Simulation summary

La2CCl2 (P-3m1), lattice parameters set to Gd2CCl2 values by r2SCAN+D3(BJ) -> lowest optical phonon at the zone centre (negative if imaginary) -230.2 cm⁻¹
RbNa2BiBr6 (R3) by r2SCAN meta-GGA -> static dielectric constant 7.6
SrTiO3 (P21/m) by LC-ωPBE -> calculated band gap 11.17 eV [observed: SrTiO3 (cubic perovskite, Pm-3m): band gap = 3.2 eV]
TaNbMo8 (P-1) by r2SCAN+SOC -> formation energy -0.09 eV/atom